First-principles data

formula, space group, case, method, copper–gallium distance for the 3 closest gallium neighbors [Å], Cu–Ga stretching force constant for the 3 nearest Ga neighbors [eV/Å²], copper–antimony distance for the 3 closest antimony neighbors [Å], Cu–Sb stretching force constant for the 3 nearest Sb neighbors [eV/Å²]
zinc-blende GaSb, F-43m, "interstitial Cu, charge +1", r2SCAN meta-GGA, 2.59, 1.6, 2.64, 2.8